Q: What does SCAN give for B14 C1 (space group P1, No. 1)?
A: The volume is 7.3 Å³ per atom.

Task: estimate the r2SCAN+rVV10 result for Mg1 Mo2 Se6 W1 (space group P$\bar{1}$, No. 2) (no spin).
Answer: density 7.05 g/cm³ and cohesive energy 4.54 eV/atom

Task: estimate the r²SCAN result for Ac1 S2 (space group P2$_{1}$/c, No. 14).
Answer: magnetic moment 0.00 μB per atom

Task: estimate the r2SCAN+rVV10 result for Cs10 Pb5 Rb2 S4 Sn3 Ti1 (space group P2$_{1}$/m, No. 11).
Answer: calculated band gap 1.21 eV

Task: estimate the r²SCAN result for BaTiAs2 (space group I-4m2).
Answer: density 5.01 g/cm³, energy above competing phases 210 meV/atom and cohesive energy 4.11 eV/atom

Q: What does r²SCAN give for Ga1 N5 Si3 (space group C2/m, No. 12)?
A: The density is 3.69 g/cm³ and the cohesive energy is 5.58 eV/atom.

Q: What does r2SCAN+rVV10 give for La4 Ni1 Sb5 (space group P4/nmm, No. 129) (no spin)?
A: The density is 6.61 g/cm³, the cohesive energy is 4.80 eV/atom and the states at Fermi level is 0.21 per eV per atom.

Measurements on MgSe (zinc blende, F-43m) find a band gap of 4.05 eV (300 K).
Task: estimate the r²SCAN result for NaCl-type MgSe (no spin).
Answer: calculated band gap 2.48 eV

Q: What does r2SCAN+rVV10 give for Ga3Bi5 (space group C2/m) (no spin)?
A: The volume is 29.3 Å³ per atom.

Task: estimate the r²SCAN result for GeIr2O6 (space group P21/c).
Answer: formation energy -1.23 eV per atom

Q: What does r2SCAN+U give for Ba1 Mn1 Na2 O8 P2 (space group P$\bar{3}$m1, No. 164)?
A: The gain of the lowest order found, collinear or not, over the try's own is 0.0 meV per magnetic atom, the gain of a non-collinear order with the crystal held is 0.0 meV per magnetic atom, the gain of a non-collinear order over the lowest collinear one is 0.0 meV per magnetic atom, the gain of a non-coplanar order over the lowest flat or collinear one is 0.0 meV per magnetic atom, the lead of the lowest order, collinear or not, over parallel spins is 2 meV per magnetic atom and the magnetisation with spins free to turn is 0.00 T.

In experiments on Ga2 S4 Zn1 (defect chalcopyrite, I-4), the density is 3.8 g/cm³ (structure uncertain).
Task: estimate the r²SCAN result for Ga2 S4 Zn1 (space group P$\bar{4}$2m, No. 111).
Answer: density 3.81 g/cm³, energy above competing phases 9 meV/atom and cohesive energy 3.59 eV/atom

Q: What does r²SCAN give for Nb3N5 (space group C2/m) (no spin)?
A: The volume is 13.0 Å³ per atom.

Q: What does r2SCAN+U+rVV10 give for FeNb2O7 (space group P-1)?
A: The magnetic moment is 0.00 μB per atom.

Task: estimate the r²SCAN result for Mn1 Mo1(3 1 1) (space group Fd$\bar{3}$m, No. 227).
Answer: surface energy 2.42 J/m²

Q: What does r²SCAN give for O3 Sr4 (space group P4/nmm, No. 129)?
A: The volume is 23.3 Å³ per atom.

Task: estimate the r2SCAN+rVV10 result for Mg3 O2 S1 (space group Pmc2$_{1}$, No. 26).
Answer: magnetic moment 0.00 μB per atom

Task: estimate the r²SCAN result for Sc3Ni4Pd8In (space group I4/mmm).
Answer: formation energy -0.58 eV per atom

Q: What does r²SCAN give for Ga3 Pd4 Y1 (space group R3, No. 146)?
A: The formation energy is -0.73 eV per atom.

Q: What does r²SCAN give for O6 Si1 Sr2 Ti1 (space group C2, No. 5)?
A: The formation energy is -3.27 eV per atom.

Task: estimate the r2SCAN+U result for Fe2 O4 V1 (space group Imma, No. 74).
Answer: density 4.95 g/cm³

Task: estimate the HSE result for Al1 Cd1 Li1 Mg1 Te4 (space group I$\bar{4}$, No. 82).
Answer: calculated band gap 2.81 eV

Q: What does r²SCAN give for As1 Mn1 Tl1 (space group P4/nmm, No. 129)?
A: The bulk modulus is 26 GPa.

Q: What does r²SCAN give for Fe1 Ni2 (space group Immm, No. 71)?
A: The formation energy is -0.09 eV per atom.